Calculated properties

zinc-blende ZnS (space group F-43m), Ag on Zn's site
functional: r2SCAN
(+1/0) thermodynamic transition level above the valence band edge: -0.01 eV
(0/−1) thermodynamic transition level above the valence band edge: 0.40 eV
experiment: ZnS (phase not stated): defect level above the valence band = 720 meV (for Ag, acceptor)

O6Sb2W (space group P-1), O vacancy defect (Vac_O), site 2i at 0.31 0.12 0.44
functional: r2SCAN with HSE06 band edges
remark: further charges may be stable
(+2/0) thermodynamic transition level above the valence band edge: 1.98 eV
(+2/0) thermodynamic transition level below the conduction band edge: 0.46 eV

(10-1) ordered Ga0.25Al0.75N surface (space group Cm), top layer Al2N2, then GaAlN2, from the bulk band edges
functional: HSE06
conduction band minimum below the vacuum level: 1.69 eV

Ga2TeS2 (space group I41md), interstitial H
functional: DD-RSH-CAM
(+1/−1) thermodynamic transition level above the valence band edge: 2.13 eV
(+1/−1) thermodynamic transition level below the conduction band edge: 1.36 eV

β-silicon nitride, vacancy–O defect pair (Vac_N–O_N)
functional: r2SCAN
pairing energy for (O_N-Vac_N)^+2 from O_N^+1 + Vac_N^+1 (isolated defects minus complex): -0.43 eV
pairing energy for (O_N-Vac_N)^0 from O_N^+1 + Vac_N^-1 (isolated defects minus complex): 1.51 eV

CaSe2O5 (space group Pbca), interstitial Ca
functional: HSE06
remark: further charges may be stable
(+2/+1) thermodynamic transition level above the valence band edge: 2.21 eV
(+2/+1) thermodynamic transition level below the conduction band edge: 2.69 eV
(+1/0) thermodynamic transition level above the valence band edge: 2.74 eV
(+1/0) thermodynamic transition level below the conduction band edge: 2.16 eV

Lu2O6W (space group P212121), Nb substituting for W (Nb_W)
functional: r2SCAN with HSE06 band edges
ZPL (e⁻ capture at q = 0): 3.70 eV
lattice reorganization energy λ (e⁻ capture, initial q = 0): 1.19 eV
mean phonon energy of the q → q − 1 electron-capture transition with q = 0: 48 meV
lower bound on the HR factor for electron capture at charge 0: 24.7
classical nonradiative multiphonon (NMP) barrier for electron capture in charge state 0: 1.33 eV
emission peak energy for radiative electron capture in charge state 0: 2.51 eV

BaS3Sn (space group Pnma), Ba on the Sn site (Ba_Sn), in the growth that favours it most
functional: r2SCAN+rVV10 with HSE06 band edges
remark: further charges may be stable
energy of defect formation with the Fermi level at the gap centre: 3.01 eV

ordered Hf0.5Zr0.5O2 (space group Pc), W–La defect pair (W_Hf–La_Zr), an ordered alloy
functional: r2SCAN
remark: some electrons of La_Zr–W_Hf(-5) may be the host's own; La_Zr–W_Hf(-5) may not be converged; some electrons of W_Hf(-4) may be the host's own
pairing energy for (La_Zr-W_Hf)^-5 from La_Zr^-1 + W_Hf^-4 (isolated defects minus complex): -0.18 eV

(010) Ba2CaO6Pd3 surface (space group Fmmm), top layer half a layer of Ba, then Ba
functional: r2SCAN
surface energy γ: 0.96 J/m2

germanium-I, Sb–Sb defect pair (Sb_Ge–Sb_Ge)
functional: HSE06
remark: shallow levels aren't counted
highest thermodynamically stable charge state: 2 e
most negative stable charge state: 0 e

cotunnite-type calcium hydride, Ca vacancy defect (Vac_Ca)
functional: r2SCAN with HSE06 band edges
(+2/0) thermodynamic transition level above the valence band edge: 1.64 eV
(+2/0) thermodynamic transition level below the conduction band edge: 2.42 eV
(0/−2) thermodynamic transition level above the valence band edge: 2.31 eV
(0/−2) thermodynamic transition level below the conduction band edge: 1.74 eV

zirconium disulfide (space group P63mc), P substituting for S (P_S), site 2b at 1/3 2/3 0.38
functional: r2SCAN+rVV10 with HSE06 band edges
unpaired electron number in the q = 0 state: 1
unpaired electron number in the q = -1 state: 0.00

AlCu2GaS2Se2 (space group C2), Mg substituting for Cu (Mg_Cu), site 2a at 0 0 0, in the growth that favours it most
functional: r2SCAN with HSE06 band edges
remark: further charges may be stable
energy of defect formation with the Fermi level at the gap centre: 0.52 eV

AsMgPSi (space group I212121), Mg vacancy defect (Vac_Mg), in the growth that favours it most
functional: r2SCAN with HSE06 band edges
remark: further charges may be stable
formation energy (charge +2, Fermi level at VBM): 2.18 eV
formation energy (charge +1, Fermi level at VBM): 2.35 eV
formation energy (charge 0, Fermi level at VBM): 2.76 eV
formation energy (charge -1, Fermi level at VBM): 3.39 eV
formation energy (charge -2, Fermi level at VBM): 4.09 eV

As4CdIn4S (space group R3m), O substituting for As (O_As), site 3a at 0 0 0.95, in the growth that favours it most
functional: r2SCAN+rVV10 with HSE06 band edges
formation energy (charge +1, Fermi level at VBM): 0.95 eV
formation energy (charge 0, Fermi level at VBM): 1.42 eV

CdKSb (space group P4/nmm), Cd on the Sb site (Cd_Sb)
functional: r2SCAN+rVV10 with HSE06 band edges
(+1/0) thermodynamic transition level above the valence band edge: 0.36 eV
(+1/0) thermodynamic transition level below the conduction band edge: 0.01 eV

yttrium metaborate (space group Ibam), B vacancy defect (Vac_B), site 4b at 0.5 0 0.25
functional: r2SCAN with HSE06 band edges
remark: further charges may be stable
unpaired electron number in the q = +2 state: 1
unpaired electron number in the q = +1 state: 0.00
unpaired electron number in the q = 0 state: 1
unpaired electron number in the q = -2 state: 1
unpaired electron number in the q = -3 state: 0.00

praseodymium arsenide (space group Fm-3m), dilute Al solute
functional: r2SCAN+rVV10
remark: it replaces As
enthalpy of dissolution per solute atom at saturation: 1.46 eV
solute-induced volume change: 3.4 Å³ per solute atom
strongest solute–vacancy binding energy among neighboring sites: 0.03 eV

(210) BiGdO4 surface (space group P21/c), top layer 2 O (out of 3 O), then O, O, O, O (out of 3 O) and O, from the bulk band edges
functional: HSE06
VBM depth below vacuum: 7.39 eV

BaUTiO6 (space group P21/c), (001) surface, ending in O over O and U, from the bulk band edges
functional: HSE06
conduction band minimum below the vacuum level: 2.90 eV

(001) FeSbTe surface (space group P21/c), top layer SbTe, then 2 Fe
functional: r2SCAN
perpendicular relaxation of the outermost tellurium atoms away from the slab's central plane: 0.20 Å
perpendicular relaxation of the outermost antimony atoms away from the slab's central plane: 0.06 Å

(100) Al4ScY3 surface (space group P4/mmm), top layer half a layer of Al, then Y3Sc
functional: r2SCAN
mean specific surface energy: 1.45 J/m2
isotropic part of the mean tensile surface stress: 0.6 N/m

Gd3Sc5O12 (space group Ia-3d), Gd migration by the interstitial mechanism, charge: 3, path: the easiest
functional: r2SCAN on a learned potential's paths
migration energy barrier: 1.84 eV